- Nb in place of one Rh atom 1.8 Å below the Rh(100) surface: rev-vdW-DF2 height of Nb above the clean surface's top atoms -1.74 Å, displacement of Nb from the lattice site 0.09 Å, distance from Nb to the nearest Rh 2.61 Å, Bader charge of Nb 1.42 e, largest displacement of a host atom 0.04 Å
- Nb in place of one Ru atom 4.2 Å below the Al/Ru-terminated RuAl(110) surface: rev-vdW-DF2 height of Nb above the clean surface's top atoms -4.04 Å, displacement of Nb from the lattice site 0.18 Å, distance from Nb to the nearest Ru 2.67 Å, distance from Nb to the nearest Al 2.73 Å, Bader charge of Nb 0.62 e, largest displacement of a host atom 0.30 Å